First-principles data

When the reaction SiH2* → SiH* + H* (decomposition of an adsorbed fragment; the group's H moves to a surface Si atom that is bonded to its site) bridging neighbouring atoms of two dimers in one row (Si and Si) on Si(001) 2×1 surface without co-adsorbates (surface cell area 2.36 nm²) is calculated with r2SCAN+rVV10 (remark: the reference surface relaxed to a lower form), the H-Si internuclear distance across the new bond in the optimized product structure is 1.49 Å.